Crystal  Space group  System  Method  Result
Sb₄Se₇Sn  No. 164  -  r2SCAN+rVV10  a-axis lattice constant 4.058 angstrom; unit-cell parameter c 22.73 angstrom
A15 Mo₃Pt  No. 223  point defect Bi_Pt, 1/8 substitution  r2SCAN  a-axis lattice constant 5.009 angstrom; mean dopant–neighbour distance over the 12 closest atoms 2.867 angstrom; relative change in volume per atom 1.469 %